otherwise H-covered Si(110), reaction Ge2H6(g) → Ge2H5* + H* (dissociative adsorption) at two bonded surface atoms (bare Si and bare Si), 1.25 nm² cell
functional: transition-state theory on HSE06-D3(BJ)//r²SCAN+rVV10 with a ωB97M-V cluster correction
remark: r2SCAN+rVV10 missed its lab check on barriers
log10(k/s⁻¹) from the adsorbed state at 800 °C: 9.9
log10(k/s⁻¹) from the adsorbed state at 1000 °C: 10.3

a-SiO₂ with 4.1 OH/nm², reaction O-H* + O-HfCl3* → (O)2HfCl2* + HCl (later ligand exchange; following O-H* + HfCl4 → O-HfCl3* + HCl; the grafted Hf is bonded to one O and one OH of the surface), 1.45 nm² cell
functional: transition-state theory on ωB97M-V//r²SCAN+rVV10
remark: r2SCAN+rVV10 missed its lab check on barriers; a higher saddle may lie on the way; one patch of a glass that a learned potential made; the products lie above the transition state
log10 of the rate coefficient for crossing the barrier, in s⁻¹, at 100 °C: 7.3
log10 of the rate coefficient for crossing the barrier, in s⁻¹, at 200 °C: 8.7
log10 of the rate coefficient for crossing the barrier, in s⁻¹, at 300 °C: 9.6
log10 of the rate coefficient for crossing the barrier, in s⁻¹, at 400 °C: 10.3

Si0.5Ge0.5(100)-(2×1), with one H on each dimer atom, etch step (*Si)2Ge(OH)2 + H2O(g) + H2O(g) → (*Si)Ge(OH)3 + *SiH + H2O(g) (H2O breaking the Ge-Si back bond, with a second H2O as the proton's relay; once the site has reacted with 1 H2O), at the Ge that starts bonded to O at 1.79, O at 1.81, Si at 2.40 and Si at 2.41 Å, whose 2.40 Å bond breaks, 1.22 nm² cell
functional: transition-state theory on HSE06-D3(BJ)//r²SCAN+rVV10
remark: r2SCAN+rVV10 missed its lab check on barriers; one random arrangement of the alloy
log10(k/s⁻¹) for barrier crossing from the adsorbed state at 25 °C: -25.3
log10(k/s⁻¹) for barrier crossing from the adsorbed state at 250 °C: -9.5
log10(k/s⁻¹) for barrier crossing from the adsorbed state at 600 °C: -1.1